compound, symmetry, theory, lowest zone-center optical phonon frequency (negative if imaginary) [1/cm]
LaFe2SbAs, #63, DFT (PBEsol), -58.20